At the optB88-vdW//rev-vdW-DF2 level, the elementary step SiH₄* + * → SiH₃* + H* on Mo(110) (remark: not checked against measurements) shows a ΔE of reaction with adsorbates at infinite separation of -0.36 eV.

According to r²SCAN+rVV10, the reaction CH3O3S* → CH3* + O3S* at a full inhibitor layer of methanesulfonic acid (bound by MeSO3H → CH3SO3* + ½ H2; 5.7 per nm²) on bare Ru(0001) surface (1.57 nm² surface unit cell) (remark: this method missed its lab check on layers' densities and losses; a product that is written as adsorbed lies loose; the products may lie far above their lowest places) has a ΔE_rxn (adsorbed products) of 1.17 eV.